First-principles data

Within RPBE, grain boundary diffusion of N along the Σ3(111)[1-10] symmetric tilt boundary of fcc Ir (remark: the same calculation in r2SCAN missed its lab check) is found to have a segregation energy from its most stable site in bulk Ir (negative if bound) of -0.07 eV.